DFT results

Calculations on La substituting for Y in Y3Ni2AuIn3 (P31m) (1 in 9) with SOGGA yield a DOS near EF (about ±0.4 eV) of 0.613 states/eV per atom.
With rVV10, we obtain for BiScSb2Se6 (Cm, #8) an average volume per atom of 28 A^3/atom.
Calculations on MgHf3Pt2 (Pmc21) with MACE-MPA-0 (machine-learned potential) yield a lowest zone-centre optic mode frequency (negative when imaginary) of 47.32 1/cm.
With optB88-vdW, we obtain for GaIn6N7 (I-4m2, #119) a calculated E_gap (HOMO-LUMO) of 0.000 eV.
With DFT-LDA, we obtain for a substitutional oxygen impurity at the sulfur site (2-fold site) in PdGeS2Se (C2/m, #12) (on 1 of 12 sublattice sites) (remark: doubtful: it includes the strain energy of another functional's geometry) a substitutional energy of -1.7 eV.
With r2SCAN meta-GGA, we obtain for the HfScN2 (110) surface (P4/mmm, #123) (thickness t = 4.5 Å) an E_surf of 1.7 J/m2.
With PET-OMat-S (machine-learned potential), we obtain for Fe2Ir2O7 (Fd-3m) (remark: not the ground state) a G_VRH of 85.16 GPa, an aggregate Young's modulus Y (VRH) of 222.5 GPa, an elastic tensor component C11 of 354.8 GPa, an elastic tensor component C12 of 109.8 GPa, an elastic tensor component C44 of 66.53 GPa and a highest Γ-point phonon frequency of the simulation cell of 737.8 1/cm.
Calculations on NiLi2Co6Zr6 (Immm, #71) with PET-OMat-S (machine-learned potential) yield an enthalpy of formation of -0.2 eV/atom.